r2SCAN ΔSCF on r2SCAN+rVV10 geometries gives a Se atom (in HSe; bonded to H, and to 2 Zr of the surface) of reacted H2Se (split into HSe (on Zr) and H (on O)) on clean m-ZrO2(-111) (coverage 0.75 per nm²) (remark: its lab check passed, but had no case like this; its calibration, in a metal, may not carry over; other products may be lower) a Se 3d5/2 core-level binding energy (CLBE, from the surface's pre-adsorption vacuum level, aligned to one measured peak) of 59.25 eV.